Simulation summary

lutetium orthoaluminate (LuAlO3) (R3c) by DFT (r2SCAN) -> volume 10.0 Å³/atom
ZrRu2Si2 (Pbca), spin-paired calculation by DFT (r2SCAN) -> volume 14.8 Å³/atom
TiGe2O6 (Pmn21) by DFT (r2SCAN) -> volume 9.7 Å³/atom
LaBiAl2O6 (R3) by HSEsol -> volume 10.6 Å³/atom